According to r2SCAN, the (1 1 0) face of zinc metavanadate (ZnV₂O₆) in No. 38 (film thickness 7.4 Å) has a VBM depth below vacuum of 8.0 eV.
According to r²SCAN+D3(BJ)-ATM, the (11-20) surface of NaBC in P63/mmc (4.2 Å film) has a VBM depth below vacuum of 3.4 eV.